Computed values

When Si adatom on free-standing monolayer InSe is calculated with HSE06 (remark: the same atoms are lower as another defect; such sites, shapes and spins missed their lab check), the shortest Si–Se interatomic distance at charge -1 is 2.27 Å and the net atomic charge of Si from Bader analysis, charge state -1 is 0.42 e.